{"formula": "bond scission of adsorbed HCHO that gives HCO* and H* on copper (111)", "xc": "RPBE//rev-vdW-DF2", "remark": "not checked against measurements", "reaction energy for separately adsorbed reactants and products [eV]": 0.20}
{"formula": "gaseous SnMe(SiH3)⁻", "case": "doublet, anion of: methyl(silyl)tin", "xc": "ωB97X-D3(BJ)", "Hirshfeld charge on Sn [e]": -0.32, "charge on the methyl ligand from Hirshfeld population analysis [e]": -0.30, "silyl Hirshfeld charge [e]": -0.38, "Sn Hirshfeld spin population": 0.82, "spin population on the CH₃ ligand from Hirshfeld analysis": 0.06, "spin population on the SiH3 fragment from Hirshfeld analysis": 0.12}
{"formula": "WSi₂", "sg": "I4/mmm, #139", "case": "C11b phase, tensile loading in the [001] direction with the other stresses relaxed, hydrostatic pressure fixed at 4 GPa, stress and strain measured from the hydrostatically loaded state", "xc": "r2SCAN", "volume change at 1% tensile strain [%]": 0.6, "volume change at 2.5% tensile strain [%]": 1.6, "volume change at 5% tensile strain [%]": 3.2, "volume change at 7.5% tensile strain [%]": 4.8}
{"formula": "gas-phase reaction SiHMe3 → SiMe2 + CH4", "xc": "ωB97M(2)//PBE0-D3(BJ)", "298 K reaction enthalpy [kJ/mol]": 221.2}
{"formula": "Ge", "case": "Cr_Ge defect, net spin moment: 2 μB for charge 0, 3 μB for charge -1", "xc": "HSE06", "remark": "may be a broken-symmetry spin state; such energies were too low in their lab check", "vertical emission energy for radiative capture of an electron by the defect in charge state 0 [eV]": 0.32, "vertical defect-to-conduction-band transition energy, initial charge -1 [eV]": 0.58, "Eem for hole capture at q = -1 (vertical, if radiative) [eV]": 0.22, "vertical photoionization energy for hole emission from charge state 0 [eV]": 0.47}
{"formula": "*SiCl₂F → *SiCl₂ + *F on the Ni/Si-terminated NiSi(111) facet", "xc": "optB88-vdW//rev-vdW-DF2", "remark": "not checked against measurements", "reaction energy for separately adsorbed reactants and products [eV]": -0.42}
{"formula": "wurtzite AlN with Be on 8.33% of the cation sites and Sn on 8.33% of the cation sites", "case": "stress-free, one quasi-random Al40Be4Sn4N48 cell", "xc": "r2SCAN", "static dielectric tensor component ε11 = ε22 at constant strain (3 ∥ c)": 8.62, "clamped static relative permittivity along the c axis": 10.36}
{"formula": "amorphous InGaZnO4", "case": "In atom (bonded to 6 O; to 5 O without the defect; 2.77 Å from the defect) at interstitial H (charge +1; as a hydroxyl; nearest metals Ga at 2.5 Å, In at 2.7 Å, In at 2.8 Å, Ga at 3.1 Å and In at 3.1 Å)", "xc": "LAK on r²SCAN geometries", "remark": "such values missed their lab check, which had only other elements; a learned potential made the glass; the sign means little, as η is near 1", "¹¹⁵In nuclear quadrupole coupling constant (C_Q) [MHz]": 318}
{"formula": "BF₃(ads) on dehydrated amorphous SiO₂, 1.4 free OH per 100 Å², strained Si exposed", "case": "coverage 0.69 per nm², reacted: split into BF2 (on O) and F (on Si), 1 B-F bond opened", "xc": "HSE06-D3//r²SCAN+rVV10", "remark": "the same calculation in r2SCAN+rVV10 missed its lab check; one small patch, and a learned potential made the glass; the surface is metastable, as it has a lower form; other products may be lower", "reactive adsorption energy from the gas (negative if exothermic) [eV]": -3.32}
{"formula": "BAs", "sg": "F-43m, #216", "case": "embedded four-layer slab with hexagonal stacking on (111), both interfaces combined", "xc": "HSE06 on r²SCAN geometries", "electron potential energy discontinuity at the fault, positive if higher on the cation-face side [eV]": -0.138}
{"formula": "bare Mo(110)", "case": "diethyl disulfide adsorbed, 1.12 nm² cell", "xc": "transition-state theory on rev-vdW-DF2//r²SCAN+rVV10", "remark": "this method missed its lab check on desorption", "activation energy for molecular desorption from the Arrhenius equation at 250 °C [eV]": 2.16, "log10 k_des (k_des in s⁻¹) for desorption of the intact molecule at 150 °C": -8.2, "log10 k_des (k_des in s⁻¹) for desorption of the intact molecule at 250 °C": -3.3, "log10 k_des (k_des in s⁻¹) for desorption of the intact molecule at 350 °C": 0.1, "log10 k_des (k_des in s⁻¹) for desorption of the intact molecule at 450 °C": 2.4}
{"formula": "otherwise H-terminated 4H-SiC(000-1) with bilayer steps", "case": "reaction SiCl3CH3(g) → SiCl2CH3* + Cl* (dissociative adsorption; SiCl2CH3 goes to the C atom and Cl to the Si atom) at an atom of a step's edge and the lower terrace's nearest (bare Si and bare C), lateral cell area of 2.62 nm²", "xc": "transition-state theory on RPBE//r²SCAN+rVV10", "remark": "r2SCAN+rVV10 missed its lab check on barriers", "log10 r (r in s⁻¹ per free site), from the gas phase at 1 Torr and 1100 °C": -4.0, "log10 r (r in s⁻¹ per free site), from the gas phase at 1 Torr and 1350 °C": -3.2, "log10 r (r in s⁻¹ per free site), from the gas phase at 1 Torr and 1600 °C": -2.7}
{"formula": "a-Si₃N₄ with 4.3 NH₂/nm² and 4.3 NH/nm²", "case": "(tert-butyl)(dimethylamino)dimethylsilane adsorbed, slab cell with a surface area of 1.16 nm²", "xc": "r²SCAN+rVV10", "remark": "one patch of a glass that a learned potential made; the slab has a lower form", "nearest-neighbor distance from the molecule's N to surface H [angstrom]": 2.18, "q_Bader of the adsorbed molecule [e]": 0.01}
{"formula": "neutral Na atom interacting with a neutral La atom in vacuum", "case": "lowest state found, head-on (180° c.m. scattering), c.m. energies", "xc": "scalar-relativistic MP2", "remark": "not checked against measurements; less sure, as one determinant describes the pair poorly", "minimum approach distance at an energy of 1 eV [angstrom]": 2.449, "minimum approach distance at an energy of 3 eV [angstrom]": 2.089}
{"formula": "TlPd₂", "sg": "Pnma, #62", "case": "r²SCAN meta-GGA geometry, axes labelled c, a, b from longest to shortest", "xc": "r²SCAN+SOC", "product of bulk resistivity and electron mean free path for current along a, with constant mean free path [×10⁻¹⁶ Ω m²]": 33.0, "product of bulk resistivity and electron mean free path for current along b, with constant mean free path [×10⁻¹⁶ Ω m²]": 13.0, "ρλ along the c axis at constant λ [×10⁻¹⁶ Ω m²]": 10.9, "resistivity-mean free path product ρλ in the constant-λ approximation (from the orientationally averaged conductivity) [×10⁻¹⁶ Ω m²]": 15.1}
{"formula": "Cr adatom on free-standing single-layer 1H-MoS₂ containing three empty S columns about one ring", "case": "at the saddle point for penetration through the sheet", "xc": "r²SCAN+rVV10", "out-of-plane distance from the centre plane of the sheet [angstrom]": 0.00, "Bader effective charge of Cr, positive for electron loss [e]": 0.49, "Hirshfeld spin moment of Cr [μ_B]": 2.43, "net spin magnetization [μ_B]": 4, "distance of closest approach between Cr and Mo atoms [angstrom]": 2.22, "distance of closest approach between Cr and S atoms [angstrom]": 2.46}
{"formula": "SiC (polytype 4H, P63mc) with 7.6×10²⁰ cm⁻³ of N impurities at 1.56% occupancy of the C sublattice", "case": "periodic neutral impurity centers of 3m symmetry, pseudo-cubic site with a first shell of 4 Si, pristine r2SCAN lattice vectors, non-SOC calculation", "xc": "HSE06 on r²SCAN geometries", "remark": "this method missed its lab check; another form is close in energy, and other methods may prefer it", "Drude effective mass in the c direction of the dopant-free host with the same number of electrons in rigid bands [mₑ]": 0.559, "m*_opt ⊥ c (undoped host, rigid bands, same n) [mₑ]": 0.364}
{"formula": "amorphous In-Ga-Sn-Zn oxide (In:Ga:Sn:Zn = 2:1:1:2)", "xc": "HISS", "remark": "a learned potential made the glass; not checked against measurements; larger cells give narrower gaps", "calculated gap measured between the tail states [eV]": 3.20}
{"formula": "Si(100)(2×1)-Cl, one Cl atop each dimer atom", "case": "etch step (*Si)2GeCl2 → the surface without it + GeCl2(g) (GeCl2 leaving; once the site has reacted with 1 Cl2; Ge in place of the reacting Si atom), A = 1.18 nm² per surface cell", "xc": "HSE06-D3(BJ)//r²SCAN+rVV10", "remark": "r2SCAN+rVV10 missed its lab check on desorption; includes the strain of a crowded layer", "ΔE_rxn (to separated products) [eV]": 0.98, "E_des of the gaseous product [eV]": 0.54}
{"formula": "BCl₃/r-SnO₂(110) (clean)", "case": "coverage 0.78 per nm², reacted: split into BCl2 (on O and Sn) and Cl (on Sn), 1 B-Cl bond opened", "xc": "r²SCAN+rVV10", "remark": "not checked against measurements; depends on the slab's thickness; other products may be lower", "reactive adsorption energy from the gas (negative if exothermic) [eV]": -3.21}
{"formula": "unsupported (01-12) slab of corundum-type α-Ga₂O₃ (space group R-3c) containing 8 cation layers", "case": "Miller indices referred to a 5.0 × 5.0 × 13.4 Å cell, 3 H₂O adsorbed per 27 Å² surface cell on each side", "xc": "r²SCAN+rVV10", "remark": "not checked against measurements", "effective coordination number in cation layer 1 from the surface, averaged over both faces": 5.5, "effective coordination number in cation layer 2 from the surface, averaged over both faces": 5.7, "effective coordination number in cation layer 3 from the surface, averaged over both faces": 5.7, "effective coordination number in cation layer 4 from the surface, averaged over both faces": 5.7}
{"formula": "gaseous Zr(NHMe)4⁺", "case": "doublet, cation of: tetrakis(methylamido)zirconium", "xc": "ωB97X-D3(BJ)", "Hirshfeld charge on Zr [e]": 0.76, "least positive Hirshfeld charge on one methylamido ligand [e]": -0.04, "most positive Hirshfeld charge on one methylamido ligand [e]": 0.36, "Zr Hirshfeld spin population": -0.01, "lowest Hirshfeld spin population on one methylamido ligand": 0.01, "highest Hirshfeld spin population on one methylamido ligand": 0.92}
{"formula": "thallium-doped SiGe (F-43m) with a dopant concentration of 7.3×10²⁰ atoms/cm³ (3.12% of the germanium replaced)", "case": "ordered alloy supercell, periodic charge-neutral doping, pristine r2SCAN lattice constants, SOC not included", "xc": "LAK on r²SCAN geometries", "remark": "the same calculation in HSE06 missed its lab check", "free-hole optical mass m_opt [mₑ]": 0.343, "unscreened Drude plasma energy [eV]": 1.72}
{"formula": "interstitial F in amorphous Ga-Zn oxide (Ga:Zn = 2:1)", "case": "at a site where it rests at charge -1 as a fluoride ion, with F bonded to Ga at 1.92 Å, Zn at 2.10 Å, Fermi level at the conduction band minimum, against ½F2", "xc": "HSE06", "remark": "a learned potential made the glass; not checked against measurements; one site in one model", "E_f (q = -1) [eV]": -3.65}
{"formula": "ZnTe", "sg": "F-43m", "case": "B on Te's site, with the pure elements as reservoirs", "xc": "HSE06", "remark": "not checked against measurements", "defect formation energy at mid-gap [eV]": 4.85, "stable charge state q at midgap EF [e]": -2, "formation energy at the VBM for charge state -1 [eV]": 6.14, "formation energy at the VBM for charge state -2 [eV]": 7.17, "formation energy at the VBM for charge state -3 [eV]": 8.97}
{"formula": "clean Si(001)-2×1, with its top layer of As", "case": "reaction GaCH3(g) → GaCH3* (adsorption of a growth species), 2.36 nm² cell", "xc": "RPBE//r²SCAN+rVV10", "remark": "not checked against measurements; a bond of the slab itself opens", "adsorption energy (negative if bound) [eV]": -1.33}
{"formula": "bare W(110) surface", "case": "reaction HfCp(NMe2)3 → C11H22HfN3* + H* (by C-H scission; HfCp(NMe2)3 = (cyclopentadienyl)tris(dimethylamido)hafnium) at a full inhibitor layer of benzenethiol (bound by PhSH → C6H5* + S* + ½ H2; 2.0 per nm²), slab cell with a surface area of 1.48 nm²", "xc": "r²SCAN+rVV10", "Bader net atomic charge of the reacting W at the saddle point [e]": 0.10, "Bader net atomic charge of the reacting C at the saddle point [e]": 0.51, "Bader net atomic charge of the reacting H at the saddle point [e]": -0.27}
{"formula": "wurtzite ZnO doped with 25% Mg on the cation sites, with the dopants aligned in continuous columns along the c axis", "case": "unstrained Zn₃₆Mg₁₂O₄₈ supercell", "xc": "HSE06 on r²SCAN+rVV10 geometries", "remark": "this method missed its lab check", "calculated energy band gap (counting any defect levels) [eV]": 3.1}
{"formula": "monoclinic ZrO₂", "sg": "P2₁/c, #14", "case": "N_O defect, charge 0, spin 1/2, on the O site with 3 Zr at a mean 2.09 Å, about C1 symmetry, nucleus: Zr with 6 O at 2.04 to 2.27 Å and 1 N at 2.20 Å, 2.2 Å from the atom with the most spin", "xc": "HSE06", "remark": "this charge is never the stable one", "⁹¹Zr nuclear quadrupole coupling constant (NQCC) [MHz]": -28.9, "ηQ": 0.61, "Voronoi atomic spin population ρ [electrons]": -0.007, "s contribution to the site's PAW-sphere spin magnetisation [electrons]": -0.003, "d-orbital spin population in the atom's PAW sphere [electrons]": -0.009, "f-projected spin magnetization within the atom's PAW sphere [electrons]": 0.001}
{"formula": "gaseous MoI4", "xc": "r²SCAN-D4//PBE0-D3(BJ)", "triplet → BS singlet spin-state energy ΔE [kJ/mol]": 37.2}
{"formula": "slab model of the monoclinic Hf₀.₅Zr₀.₅O₂ (010) surface (P21/c, free-standing, 6 cation layers)", "case": "Hf and Zr planes interleaved one by one, top and bottom faces each gaining 1 O as peroxide per 27 Å² cell", "xc": "r²SCAN+rVV10", "remark": "not checked against measurements", "average surface M–O_2c bond length [angstrom]": 1.98, "average Bader charge on surface O atoms bonded to 2 cations [e]": -1.21, "average surface M–O_4c bond length [angstrom]": 2.21, "average Bader charge on surface O atoms bonded to 4 cations [e]": -1.36, "mean bond length of peroxide O bound to 2 cations (at the surface) [Å]": 2.17, "mean Bader charge of peroxide O bound to 2 cations (at the surface) [e]": -0.66}
{"formula": "gas-phase reaction NH2CH2CH2NH2 → CH2CHNH2 + NH3", "xc": "ωB97M(2)//PBE0-D3(BJ)", "remark": "the same calculation in ωB97M-V missed its lab check on main-group barriers", "activation enthalpy at 298 K (one step) [kJ/mol]": 301.4}